- gaseous Ni(dmamp)⁺, triplet, cation of: (1-dimethylamino-2-methyl-2-propoxo)nickel: B2GP-PLYP-D3(BJ)//ωB97X-D3(BJ) (remark: the singlet is spin-contaminated, so the true gap may differ much) singlet–triplet electronic energy gap (ES − ET) 0.34 eV
- gaseous IrHF2, name: difluorohydridoiridium: B2GP-PLYP-D3(BJ)//ωB97X-D3(BJ) (remark: the singlet is spin-contaminated, so the true gap is probably about twice this) singlet–triplet electronic energy gap (ES − ET) 0.33 eV
- gaseous TiMeCl2⁻, triplet, anion of: dichloro(methyl)titanium: ωB97M-V//ωB97X-D3(BJ) (remark: the singlet is spin-contaminated, so the true gap is probably about twice this) singlet–triplet electronic energy gap (ES − ET) 0.24 eV
- gaseous Zn(NEt2)⁺, triplet, cation of: (diethylamido)zinc: ωB97M-V//ωB97X-D3(BJ) (remark: the singlet is spin-contaminated, so the true gap is probably about twice this; the ion is at best metastable) singlet–triplet electronic energy gap (ES − ET) 0.09 eV
- gaseous ZrClBr2⁻, triplet, anion of: dibromochlorozirconium: r2SCAN-D4//ωB97X-D3(BJ) (remark: the singlet is spin-contaminated, so the true gap may differ much; a ground state's spin is unsure) singlet–triplet electronic energy gap (ES − ET) 0.06 eV
- gaseous Mo(NtBu)(NH2)⁻, triplet, anion of: amido(tert-butylimido)molybdenum: B2GP-PLYP-D3(BJ)//ωB97X-D3(BJ) (remark: the singlet is spin-contaminated, so the true gap is probably about twice this; spin-contaminated) singlet–triplet electronic energy gap (ES − ET) 0.22 eV
- gaseous Ni(dmap)⁺, triplet, cation of: (1-dimethylamino-2-propoxo)nickel: B2GP-PLYP-D3(BJ)//ωB97X-D3(BJ) (remark: the singlet is spin-contaminated, so the true gap may differ much) singlet–triplet electronic energy gap (ES − ET) 0.33 eV
- gaseous WCl3⁺, triplet, cation of: tungsten trichloride: r2SCAN-D4//ωB97X-D3(BJ) (remark: the singlet is spin-contaminated, so the true gap may differ much; a ground state's spin is unsure) singlet–triplet electronic energy gap (ES − ET) 0.04 eV
- gaseous WH2Cl2, name: dichlorodihydridotungsten: r2SCAN-D4//ωB97X-D3(BJ) (remark: the singlet is spin-contaminated, so the true gap is probably about twice this) singlet–triplet electronic energy gap (ES − ET) 0.30 eV
- gaseous RhCl(NH2)⁺, triplet, cation of: amidochlororhodium: r2SCAN-D4//ωB97X-D3(BJ) (remark: the singlet is spin-contaminated, so the true gap is probably about twice this) singlet–triplet electronic energy gap (ES − ET) 0.13 eV
- gaseous Co(SiCl3)(CO)2, name: dicarbonyl(trichlorosilyl)cobalt: PBE0-D3(BJ)//ωB97X-D3(BJ) (remark: a ground state's spin is unsure) singlet–triplet electronic energy gap (ES − ET) 0.01 eV
- gaseous ReOF3, name: trifluorooxorhenium: B2GP-PLYP-D3(BJ)//ωB97X-D3(BJ) (remark: the singlet is spin-contaminated, so the true gap may differ much) singlet–triplet electronic energy gap (ES − ET) 0.20 eV
- gaseous MoS2, name: molybdenum disulfide: PBE0-D3(BJ)//ωB97X-D3(BJ) (remark: the singlet is spin-contaminated, so the true gap is probably about twice this) singlet–triplet electronic energy gap (ES − ET) 0.31 eV
- gaseous Ru(CNMe), name: (methyl isocyanide)ruthenium: r2SCAN-D4//ωB97X-D3(BJ) (remark: the singlet is spin-contaminated, so the true gap is probably about twice this) singlet–triplet electronic energy gap (ES − ET) 0.36 eV
- gaseous ZrCl(NMe2), name: chloro(dimethylamido)zirconium: B2GP-PLYP-D3(BJ)//ωB97X-D3(BJ) (remark: the singlet is spin-contaminated, so the true gap may differ much; a ground state's spin is unsure) singlet–triplet electronic energy gap (ES − ET) 0.06 eV
- gaseous TiCp(NH2), name: amido(cyclopentadienyl)titanium: ωB97M-V//ωB97X-D3(BJ) (remark: the singlet is spin-contaminated, so the true gap is probably about twice this) singlet–triplet electronic energy gap (ES − ET) 0.30 eV
- gaseous OsH3⁺, triplet, cation of: osmium trihydride: PBE0-D3(BJ)//ωB97X-D3(BJ) (remark: the singlet is spin-contaminated, so the true gap is probably about twice this) singlet–triplet electronic energy gap (ES − ET) 0.37 eV
- gaseous TiCl2(NEt2)⁻, triplet, anion of: dichloro(diethylamido)titanium: B2GP-PLYP-D3(BJ)//ωB97X-D3(BJ) (remark: the singlet is spin-contaminated, so the true gap may differ much) singlet–triplet electronic energy gap (ES − ET) 0.30 eV
- gaseous PdF4, name: palladium tetrafluoride: ωB97M-V//ωB97X-D3(BJ) (remark: the singlet is spin-contaminated, so the true gap is probably about twice this) singlet–triplet electronic energy gap (ES − ET) 0.17 eV
- gaseous Ir(OMe), name: methoxoiridium: PBE0-D3(BJ)//ωB97X-D3(BJ) (remark: the singlet is spin-contaminated, so the true gap is probably about twice this) singlet–triplet electronic energy gap (ES − ET) 0.24 eV
- gaseous PtI3⁺, triplet, rearranged, cation of: platinum triiodide: ωB97M-V//ωB97X-D3(BJ) (remark: the singlet is spin-contaminated, so the true gap is probably about twice this; a ground state's spin is unsure) singlet–triplet electronic energy gap (ES − ET) 0.03 eV
- gaseous ReO(OMe), name: methoxooxorhenium: B2GP-PLYP-D3(BJ)//ωB97X-D3(BJ) (remark: the singlet is spin-contaminated, so the true gap is probably about twice this) singlet–triplet electronic energy gap (ES − ET) 0.29 eV
- gaseous ZrCp(NH2), name: amido(cyclopentadienyl)zirconium: PBE0-D3(BJ)//ωB97X-D3(BJ) (remark: the singlet is spin-contaminated, so the true gap is probably about twice this) singlet–triplet electronic energy gap (ES − ET) 0.17 eV
- gaseous RhO3⁺, triplet, cation of: rhodium trioxide: PBE0-D3(BJ)//ωB97X-D3(BJ) (remark: the singlet is spin-contaminated, so the true gap may differ much; a ground state's spin is unsure) singlet–triplet electronic energy gap (ES − ET) 0.11 eV
- gaseous Ge(OH)⁻, triplet, anion of: hydroxogermanium: ωB97M-V//ωB97X-D3(BJ) (remark: the singlet is spin-contaminated, so the true gap is probably about twice this) singlet–triplet electronic energy gap (ES − ET) 0.18 eV
- gaseous VS2⁻, triplet, anion of: vanadium disulfide: ωB97M-V//ωB97X-D3(BJ) (remark: the singlet is spin-contaminated, so the true gap is probably about twice this) singlet–triplet electronic energy gap (ES − ET) 0.46 eV
- gaseous Mo(NtBu)Cl⁺, triplet, cation of: (tert-butylimido)chloromolybdenum: ωB97M-V//ωB97X-D3(BJ) (remark: the singlet is spin-contaminated, so the true gap is probably about twice this) singlet–triplet electronic energy gap (ES − ET) 0.36 eV
- gaseous RhFCl2, name: dichlorofluororhodium: B2GP-PLYP-D3(BJ)//ωB97X-D3(BJ) singlet–triplet electronic energy gap (ES − ET) 0.18 eV, ΔEel(triplet → quintet) 0.48 eV
- gaseous Nb(NtBu)Br, name: bromo(tert-butylimido)niobium: PBE0-D3(BJ)//ωB97X-D3(BJ) (remark: the singlet is spin-contaminated, so the true gap is probably about twice this) singlet–triplet electronic energy gap (ES − ET) 0.28 eV
- gaseous Fe(dmbd)(CO)2, name: dicarbonyl(2,3-dimethylbutadiene)iron: ωB97M-V//ωB97X-D3(BJ) (remark: a ground state's spin is unsure) singlet–triplet electronic energy gap (ES − ET) 0.09 eV
- gaseous IrF2(OH), name: difluoro(hydroxo)iridium: ωB97M-V//ωB97X-D3(BJ) singlet–triplet electronic energy gap (ES − ET) 0.15 eV
- gaseous MoO(NMe2)⁻, triplet, anion of: (dimethylamido)oxomolybdenum: PBE0-D3(BJ)//ωB97X-D3(BJ) (remark: the singlet is spin-contaminated, so the true gap is probably about twice this) singlet–triplet electronic energy gap (ES − ET) 0.27 eV